Simulation summary

Q: What does DFT-PBEsol give for the neutral point defect S_Se in ordered PbS0.5Se0.5 [P4/nmm, no. 129] (32-atom cell)?
A: The mean outward relaxation of the nearest neighbours around the defect is -0.048 Å and the largest displacement magnitude among host-lattice atoms is 0.066 Å.

Q: What does optB88-vdW give for ordered Mg0.125Hg0.375Zn0.5S [R3m, no. 160] (remark: doubtful: it includes the strain energy of another functional's geometry)?
A: The heat of formation is -0.73 eV atom⁻¹.

Q: What does SCAN give for a (11-20)-oriented film of ordered Cd0.5Zn0.5S (about 8 Å thick (on the ordered crystal's own axes))?
A: The ionization potential (IP) is 6.41 eV.

Task: estimate the DFT (LDA) result for the rock-salt hafnium monocarbide(001) surface (20.9 Å film) (remark: doubtful: it includes the strain energy of another functional's geometry).
Answer: E_surf 2.12 J m-2
Experiment gives HfC (phase not stated) a mean surface energy of 1.825 J/m² (1773 K, multiphase equilibrium).